Simulation summary

According to DFT-r2SCAN, TaTi₃Si₂ in Fmm2 has a density of 6.776 g/cm³, a mean distance to the nearest neighbour of 2.576 Å, a lattice constant a of 4.954 Å, a lattice constant b of 8.655 Å, a lattice constant c of 8.705 Å and a mean distance from the Ta site to its 15 nearest neighbours of 2.987 Å. At the DFT-PBEsol level, Al₃Ga₃P₂As₄ in P3m1 shows a density of 4.111 g/cm³, a mean distance to the nearest neighbour of 2.411 Å, a lattice constant a of 3.949 Å, a lattice constant c of 19.49 Å and a mean distance from the Al site to its 4 nearest neighbours of 2.417 Å. At the DFT-r2SCAN level, Ba4CuAgSb2O8 in I4/mmm shows a density of 6.084 g/cm³, a mean distance to the nearest neighbour of 2.170 Å, a lattice constant a of 5.566 Å, a lattice constant c of 19.24 Å and a mean distance from the Sb site to its 2 nearest neighbours of 2.054 Å. At the DFT-PBEsol level, TaAl₈ in I4/mmm shows a density of 4.545 g/cm³, a mean distance to the nearest neighbour of 2.784 Å, a lattice constant a of 8.703 Å, a lattice constant c of 3.828 Å and a mean distance from the Ta site to its 12 nearest neighbours of 2.809 Å. At the DFT-r2SCAN level, BaSrPt₂Si₂ in P6̄m2 shows a density of 7.602 g/cm³, a mean distance to the nearest neighbour of 2.740 Å, a lattice constant a of 4.148 Å, a lattice constant c of 39.36 Å and a mean distance from the Pt site to its 3 nearest neighbours of 2.395 Å. At the DFT-r2SCAN level, BaCuCrF₆ in C2 shows a density of 4.269 g/cm³, a mean distance to the nearest neighbour of 2.021 Å, a lattice constant a of 5.625 Å, a lattice constant b of 9.471 Å, a lattice constant c of 5.359 Å and a β of the conventional cell of 91.52 °. At the DFT-r2SCAN level, AlNb₂Mo in Fm3̄m shows a density of 7.644 g/cm³, a mean distance to the nearest neighbour of 2.793 Å, a lattice constant a of 6.450 Å and a shortest distance from Mo to another atom of 2.793 Å. According to DFT-HSE06, HAlSeO5 in C2/c has a density of 3.656 g/cm³, a mean distance to the nearest neighbour of 1.494 Å, a lattice constant a of 7.353 Å, a lattice constant b of 7.386 Å, a lattice constant c of 7.158 Å and a β of the conventional cell of 119.1 °. According to DFT-HSE06, Ti2Au2AlGa in P-4m2 has a density of 8.803 g/cm³, a mean distance to the nearest neighbour of 2.615 Å, a lattice constant a of 4.276 Å, a lattice constant c of 6.049 Å and a mean distance from the Ga site to its 10 nearest neighbours of 2.867 Å. According to DFT-HSE06, LiAgGa₂Sn₂Se₈ in Imm2 has a density of 5.558 g/cm³, a mean distance to the nearest neighbour of 2.591 Å, a lattice constant a of 7.691 Å, a lattice constant b of 7.894 Å, a lattice constant c of 11.06 Å and a mean distance from the Ga site to its 6 nearest neighbours of 2.619 Å. According to DFT-r2SCAN, Hf₂MnRu₃ in R3̄m has a density of 12.40 g/cm³, a mean distance to the nearest neighbour of 2.657 Å, a lattice constant a of 5.237 Å, a lattice constant c of 12.10 Å and a mean distance from the Ru site to its 6 nearest neighbours of 2.586 Å. At the DFT-r2SCAN level, Ta2MoO8 in Cmmm shows a density of 6.411 g/cm³, a mean distance to the nearest neighbour of 1.921 Å, a lattice constant a of 3.804 Å, a lattice constant b of 20.74 Å, a lattice constant c of 3.847 Å and a mean distance from the Ta site to its 5 nearest neighbours of 1.943 Å. According to DFT-r2SCAN, TaTiPt₂ in P4/mmm has a density of 15.78 g/cm³, a mean distance to the nearest neighbour of 2.750 Å, a lattice constant a of 4.868 Å, a lattice constant c of 2.750 Å and a mean distance from the Pt site to its 8 nearest neighbours of 2.784 Å. At the DFT-r2SCAN level, Ca₂Li₅Al₂ in P4/mmm shows a density of 1.348 g/cm³, a mean distance to the nearest neighbour of 2.794 Å, a lattice constant a of 5.022 Å and a mean distance from the Li site to its first shell of neighbours of 3.027 Å. At the DFT-PBEsol level, Mo₄Cu₃Ni₃ in P3m1 shows a density of 9.593 g/cm³, a mean distance to the nearest neighbour of 2.532 Å, a lattice constant a of 2.652 Å, a lattice constant c of 21.32 Å and a mean distance from the Cu site to its 12 nearest neighbours of 2.606 Å. According to DFT-r2SCAN, HgCuSSe in P3m1 has a density of 6.806 g/cm³, a mean distance to the nearest neighbour of 2.395 Å, a lattice constant a of 3.980 Å, a lattice constant c of 13.34 Å and a mean distance from the Cu site to its 4 nearest neighbours of 2.377 Å.